According to HSE06, a neutral Ir vacancy (next to 10 Ir and 2 Ta) in TaIr7 (Fm-3m) (32-atom cell) has a N(E) within ~0.4 eV of EF of 0.586 states/eV per atom.

According to LDA, C15 TaV2 (Fd-3m, #227) has a N(E) within ~0.4 eV of EF of 1.348 states/eV per atom.

According to r2SCAN, the (010) surface of monoclinic Ba2 H1 P1 Pd1 (P21/m, #11) (6.6 Å thick layer) has an IP of 2.62 eV.

According to PET-OMat-S (machine-learned potential), a N-on-C substitution (N_C) (next to 2 Ge and 2 Si) in monoclinic C2 Ge3 Si7 (Cm, #8) (1 out of 6) has a ΔE_sub of -0.60 eV.

According to SevenNet-l3i5 (machine-learned potential), the neutral Cu vacancy (V_Cu) (next to 10 Cu and 2 Ni) in trigonal Cu7 Ni2 (P-31m, #162) (Ni-rich limit, 27-atom supercell) has an E_f of 0.98 eV.

According to r2SCAN, a Nb-on-Zr substitution (Nb_Zr) in tetragonal In1 Ti1 Zr2 (P4/mmm, #123) (1 out of 16) has a N(E) within ~0.4 eV of EF of 1.054 states/eV per atom.

At the HSE06+D3(BJ) level, rhombohedral As1 P3 (R3m, #160) shows a N(E) within ~0.4 eV of EF of 0.103 states/eV per atom.

At the r²SCAN+SOC level, a neutral Mg-on-Pt antisite (next to 4 Mg and 8 Pt) in MgPt2 (I41/amd) (24-atom cell, Mg-rich) (remark: doubtful: it includes the strain energy of another functional's geometry) shows an E_f of -1.60 eV.

According to HSEsol, the (100) surface of monoclinic Ca1 F6 Mn1 (C2/m, #12) (11.7 Å thick layer) has a theoretical energy band gap of 4.96 eV.

At the r²SCAN+D3(BJ) level, the neutral Ga vacancy (V_Ga) (site 1 of 3) in triclinic Ga3 N5 Sr3 (P-1, #2) (44-site supercell, all Δμ = 0 relative to the elemental phases) shows an E_f of 5.51 eV.

Experiment gives undoped Cu2 Hg1 Se4 Sn1 (tetragonal, I-42m) a band gap of 0.17 eV. According to HSE06, a Pb-on-Sn substitution (Pb_Sn) in orthorhombic Cu2 Hg1 Se4 Sn1 (Pmn21, #31) (1 out of 4) has a theoretical widest DOS gap near the Fermi level EF of 0.209 eV and a theoretical HOMO-LUMO energy gap ΔEHL of 0.148 eV.

At the HSEsol level, the (010) surface of orthorhombic As2 Cr1 Mo1 (Pmc21, #26) (6.2 Å thick layer) shows a N(E) within ~0.2 eV of EF of 0.256 states/eV per atom.

According to HSE06, Ni substituting for Fe in cubic BaFeO3 (Pm-3m) (1 in 7) (remark: doubtful: the cells may differ in a second way, such as a distortion that only some of them made, so their differences needn't come from the stated change) has a ΔE_sub of 1.90 eV.

At the PBEsol level, tetragonal Nb1 Pd1 Zr2 (P4/mmm, #123) shows a N(E) within ~0.4 eV of EF of 0.903 states/eV per atom.

According to PBEsol, Ga substituting for Ti in Ti4Co7Ge6 (Im-3m) (1 in 8) has a ΔE_sub of 1.91 eV.

According to rev-vdW-DF2, a sheet of NbSnSe4 (C2/m) (1 layer) has a N(E) within ~0.2 eV of EF of 0.452 states/eV per atom.

At the TM level, a neutral V vacancy in V6WSi (Pm-3) (32-atom cell, from the pure elements) (remark: doubtful: it includes the strain energy of another functional's geometry) shows an E_f of 3.27 eV.

At the PET-OMAD-S (machine-learned potential) level, orthorhombic Au5 Pd3 (Cmmm, #65) shows a bulk modulus of 175 GPa.

At the r²SCAN+rVV10 level, a Bi-on-W substitution (Bi_W) (site 1 of 3) in hexagonal Se2 W1 (P-6m2, #187) (1 out of 12) shows a theoretical HOMO-LUMO energy gap ΔEHL of 0.000 eV.

At the LDA level, Zn5S2SeTe2 (Cm) (remark: doubtful: it includes the strain energy of another functional's geometry) shows a formation energy per atom of -0.48 eV atom⁻¹.

At the GFN1-xTB (tight binding) level, a neutral B vacancy (site 3 of 4) in GaB4P5 (R3m) (40-atom cell) shows a N(E) within ~0.4 eV of EF of 0.121 states/eV per atom.

At the vdW-DF level, the (10-10) surface of trigonal Ir1 Ru2 Sc3 (P-3m1, #164) (3.9 Å thick layer) shows a N(E) within ~0.2 eV of EF of 0.737 states/eV per atom.

According to r2SCAN, an Au-on-Pt substitution (Au_Pt) in tetragonal Ge2 La1 Mg1 Pt1 (I-4m2, #119) (1 out of 5) has a N(E) within ~0.4 eV of EF of 0.228 states/eV per atom.

At the B3LYP level, YScVAsO8 (I-4m2) shows a theoretical energy band gap of 5.33 eV.

At the WC level, the (100) surface of orthorhombic V1 W1 (Cmmm, #65) (4.6 Å thick layer) shows a work function Φ of 3.24 eV.

At the r²SCAN+rVV10 level, the (100) surface of tetragonal Co2 Ge2 Y1 (P4/nmm, #129) (8.0 Å thick layer) shows a surface energy γ of 1.80 J m-2.

According to r2SCAN, a N-on-O substitution (N_O) (site 4 of 4) in monoclinic O8 Si3 Ti1 (P2/m, #10) (12.5% N doping) has an a of 4.314 Å, a b-axis lattice constant of 2.755 Å, a c lattice constant of 8.677 Å, a ⟨dNN⟩ (dopant site, 3-fold coordination) of 1.827 Å and a relative variation of the volume per atom of 1.841 %.

According to rev-vdW-DF2, monoclinic Al1 Ga1 In2 O6 (Cm, #8) (remark: doubtful) has a hole effective mass (harmonic mean over directions) of 1.629 m_e.

At the PBEsol+D3 level, the neutral Li interstitial (Li_i) in rhombohedral H1 La1 O1 (R-3m, #166) (supercell of 24 atoms) shows a total magnetic moment per cell of 1 μ_B and a maximum local spin moment of 0.124 μ_B.

According to r2SCAN, a Nb-on-Sn substitution (Nb_Sn) in fluorite-type PtSn2 (1 out of 16) (remark: doubtful) has a ΔE_sub of 0.07 eV.

At the HSE06 level, the (100) surface of tetragonal Ag2 Rh1 Zn5 (I4/mmm, #139) (5.9 Å thick layer) (remark: doubtful: it includes the strain energy of another functional's geometry) shows a surface energy γ of 1.12 J m-2.

At the mBEEF level, tetragonal Al2 Mo1 W1 (P4mm, #99) shows a N(E) within ~0.2 eV of EF of 0.438 states/eV per atom and a mean Fermi velocity ⟨vF⟩ of 4.914 10⁵ m/s.